[DFT (r2SCAN)] Ag impurity at the fcc-Cu Σ13(320)[001] STGB, substituting on the most compressed Cu site, one solute atom per 0.69 nm² (remark: this method missed its lab check): segregation energy relative to a substitutional site in bulk Cu (negative = favorable segregation) = 0.11 eV